{"compound": "HgCd₃S₂Se₂", "space_group": "R3m", "method": "DFT-PBEsol", "elastic stiffness coefficient c33 [GPa]": 88.58, "elastic stiffness coefficient c44 [GPa]": 13.49, "Voigt-Reuss-Hill Poisson ratio ν_VRH": 0.370, "longitudinal wave velocity of the polycrystalline aggregate [km/s]": 3.620, "vt (polycrystal) [km/s]": 1.642, "Debye temperature from elastic wave velocities [K]": 184.5}
{"compound": "HgCu₂Sc₃", "space_group": "P4/mmm", "method": "SG4", "elastic stiffness coefficient c33 [GPa]": 133.2, "elastic stiffness coefficient c44 [GPa]": 59.82, "Voigt-Reuss-Hill Poisson ratio ν_VRH": 0.297, "longitudinal wave velocity of the polycrystalline aggregate [km/s]": 4.633, "vt (polycrystal) [km/s]": 2.488, "Debye temperature from elastic wave velocities [K]": 315.1}
{"compound": "ZrCaN₂", "space_group": "R3̄m", "method": "DFT-HSE06", "elastic stiffness coefficient c33 [GPa]": 358.5, "elastic stiffness coefficient c44 [GPa]": 115.7, "Voigt-Reuss-Hill Poisson ratio ν_VRH": 0.197, "longitudinal wave velocity of the polycrystalline aggregate [km/s]": 8.445, "vt (polycrystal) [km/s]": 5.191, "Debye temperature from elastic wave velocities [K]": 722.0}
{"compound": "RuV₇", "space_group": "I4/mmm", "method": "DFT-PBEsol", "elastic stiffness coefficient c33 [GPa]": 344.4, "elastic stiffness coefficient c44 [GPa]": 42.01, "Voigt-Reuss-Hill Poisson ratio ν_VRH": 0.373, "longitudinal wave velocity of the polycrystalline aggregate [km/s]": 6.392, "vt (polycrystal) [km/s]": 2.873, "Debye temperature from elastic wave velocities [K]": 411.5}
{"compound": "Zr₆O₂N", "space_group": "P3̄1m", "method": "DFT-PBEsol", "elastic stiffness coefficient c33 [GPa]": 323.0, "elastic stiffness coefficient c44 [GPa]": 71.31, "Voigt-Reuss-Hill Poisson ratio ν_VRH": 0.280, "longitudinal wave velocity of the polycrystalline aggregate [km/s]": 6.455, "vt (polycrystal) [km/s]": 3.566, "Debye temperature from elastic wave velocities [K]": 471.2}
{"compound": "Sr2RhCdN", "space_group": "P4/mmm", "method": "WC", "elastic stiffness coefficient c33 [GPa]": 278.2, "elastic stiffness coefficient c44 [GPa]": 35.17, "Voigt-Reuss-Hill Poisson ratio ν_VRH": 0.285, "longitudinal wave velocity of the polycrystalline aggregate [km/s]": 4.538, "vt (polycrystal) [km/s]": 2.490, "Debye temperature from elastic wave velocities [K]": 295.7}
{"compound": "Sc3Zn4", "space_group": "I4/mmm", "method": "DFT-PBEsol", "elastic stiffness coefficient c33 [GPa]": 124.0, "elastic stiffness coefficient c44 [GPa]": 70.02, "Voigt-Reuss-Hill Poisson ratio ν_VRH": 0.253, "longitudinal wave velocity of the polycrystalline aggregate [km/s]": 5.127, "vt (polycrystal) [km/s]": 2.949, "Debye temperature from elastic wave velocities [K]": 375.9}
{"compound": "KVSe2", "space_group": "P63/mmc", "system": "on the lattice of KNbSe2", "method": "DFT-r2SCAN", "elastic stiffness coefficient c33 [GPa]": 110.7, "elastic stiffness coefficient c44 [GPa]": 30.12, "Voigt-Reuss-Hill Poisson ratio ν_VRH": 0.199, "longitudinal wave velocity of the polycrystalline aggregate [km/s]": 4.463, "vt (polycrystal) [km/s]": 2.736, "Debye temperature from elastic wave velocities [K]": 316.4}
{"compound": "ScLuCs₂Te₄", "space_group": "R3̄m", "method": "DFT-r2SCAN", "elastic stiffness coefficient c33 [GPa]": 61.06, "elastic stiffness coefficient c44 [GPa]": 20.21, "Voigt-Reuss-Hill Poisson ratio ν_VRH": 0.249, "longitudinal wave velocity of the polycrystalline aggregate [km/s]": 3.172, "vt (polycrystal) [km/s]": 1.834, "Debye temperature from elastic wave velocities [K]": 181.3}
{"compound": "GaIn₂La₃", "space_group": "P3̄m1", "method": "DFT-PBEsol", "elastic stiffness coefficient c33 [GPa]": 111.7, "elastic stiffness coefficient c44 [GPa]": 20.54, "Voigt-Reuss-Hill Poisson ratio ν_VRH": 0.317, "longitudinal wave velocity of the polycrystalline aggregate [km/s]": 3.505, "vt (polycrystal) [km/s]": 1.813, "Debye temperature from elastic wave velocities [K]": 198.4}
{"compound": "CdRbCl₂Br", "space_group": "P4/mmm", "method": "DFT-HSE06", "elastic stiffness coefficient c33 [GPa]": 52.35, "elastic stiffness coefficient c44 [GPa]": 10.24, "Voigt-Reuss-Hill Poisson ratio ν_VRH": 0.308, "longitudinal wave velocity of the polycrystalline aggregate [km/s]": 3.591, "vt (polycrystal) [km/s]": 1.892, "Debye temperature from elastic wave velocities [K]": 201.6}
{"compound": "Ba2Ag2Pd2Sb3", "space_group": "I-4m2", "method": "DFT-r2SCAN", "elastic stiffness coefficient c33 [GPa]": 100.2, "elastic stiffness coefficient c44 [GPa]": 24.05, "Voigt-Reuss-Hill Poisson ratio ν_VRH": 0.306, "longitudinal wave velocity of the polycrystalline aggregate [km/s]": 3.581, "vt (polycrystal) [km/s]": 1.895, "Debye temperature from elastic wave velocities [K]": 209.1}
{"compound": "Ti₂LaBaO₅", "space_group": "P4/mmm", "method": "DFT-r2SCAN", "elastic stiffness coefficient c33 [GPa]": 212.3, "elastic stiffness coefficient c44 [GPa]": 83.11, "Voigt-Reuss-Hill Poisson ratio ν_VRH": 0.265, "longitudinal wave velocity of the polycrystalline aggregate [km/s]": 6.744, "vt (polycrystal) [km/s]": 3.813, "Debye temperature from elastic wave velocities [K]": 530.0}
{"compound": "Rb2K2ZnP2", "space_group": "R-3m", "method": "DFT-PBEsol", "elastic stiffness coefficient c33 [GPa]": 42.85, "elastic stiffness coefficient c44 [GPa]": 5.45, "Voigt-Reuss-Hill Poisson ratio ν_VRH": 0.284, "longitudinal wave velocity of the polycrystalline aggregate [km/s]": 3.340, "vt (polycrystal) [km/s]": 1.834, "Debye temperature from elastic wave velocities [K]": 185.7}
{"compound": "Al₂Cu₂NiPtTi₂", "space_group": "P4̄m2", "method": "DFT-HSE06", "elastic stiffness coefficient c33 [GPa]": 206.1, "elastic stiffness coefficient c44 [GPa]": 109.9, "Voigt-Reuss-Hill Poisson ratio ν_VRH": 0.334, "longitudinal wave velocity of the polycrystalline aggregate [km/s]": 5.588, "vt (polycrystal) [km/s]": 2.792, "Debye temperature from elastic wave velocities [K]": 390.4}
{"compound": "Al₃ReZr₃Si₂", "space_group": "P6̄2m", "method": "DFT-r2SCAN", "elastic stiffness coefficient c33 [GPa]": 253.3, "elastic stiffness coefficient c44 [GPa]": 103.6, "Voigt-Reuss-Hill Poisson ratio ν_VRH": 0.239, "longitudinal wave velocity of the polycrystalline aggregate [km/s]": 6.330, "vt (polycrystal) [km/s]": 3.709, "Debye temperature from elastic wave velocities [K]": 473.7}